First-principles data

compound & space group & theory & remark & energy by which the lowest direct gap exceeds the band gap with the DD-r2SCANH functional [eV] \\
\hline
gallium niobium oxide (GaNb3O9) & Pmc2_1 & DD-r2SCANH with spin-orbit coupling & - & 0.02 \\
K4SCl2 & I4_1/amd & DD-r2SCANH & - & 0.08 \\
copper beryllium gallium sulfide (CuBe2GaS4) & I-42m & DD-r2SCANH with spin-orbit coupling & - & 0.23 \\
gallium molybdenum oxide (Ga2MoO6) & P4_2/mnm & DD-r2SCANH with spin-orbit coupling & - & 0.00 \\
TlF3 & Pnma & DD-r2SCANH with spin-orbit coupling & - & 0.00 \\
GeTeS & P21/c & DD-r2SCANH with spin-orbit coupling & - & 0.22 \\
Cu2CdGeSe4 & Pmn21 & DD-r2SCANH with spin-orbit coupling & - & 0.00 \\
cubic HfMo2O8 & P2_13 & DD-r2SCANH with spin-orbit coupling & - & 0.10 \\
erbium titanium oxide (Er2Ti2O7) & Fd-3m & DD-r2SCANH & 4f levels left out & 0.00 \\
cesium lithium chloride (CsLi2Cl3) & Pbcn & DD-r2SCANH with spin-orbit coupling & - & 0.00 \\
DyCuOSe & P4/nmm & DD-r2SCANH & 4f levels left out & 0.00 \\
barium zinc fluoride (Ba2Zn3F10) & C2/m & DD-r2SCANH with spin-orbit coupling & - & 0.05 \\